Simulation summary

AlN (aluminum nitride), Ca-Ca pair (Ca_Al–Ca_Al), charge 0, spin 1, about C1 symmetry, nucleus: Al with 4 N at 1.84 to 1.89 Å, 1.84 Å from the atom with the most spin, mean of 2 alike; HSE06; e²qQ/h of ²⁷Al: 4.39 MHz; asymmetry parameter η: 0.68; local spin population from Voronoi analysis: -0.002 electrons; net s-electron spin within the atom's projector augmented-wave sphere: -0.003 electrons; atomic p spin population ρp (PAW sphere): -0.006 electrons; d-orbital spin population in the atom's PAW sphere: 0.004 electrons
alpha-aluminum oxide [R-3c], C-Si pair (C_O–Si_Al), charge 0, spin 1/2, about C1 symmetry, nucleus: Al with 5 O at 1.87 to 2.05 Å and 1 C at 2.04 Å, 2.04 Å from the atom with the most spin; DD-PBE0 on HSE06 geometries; e²qQ/h of ²⁷Al: -6.17 MHz; local spin population from Voronoi analysis: 0.038 electrons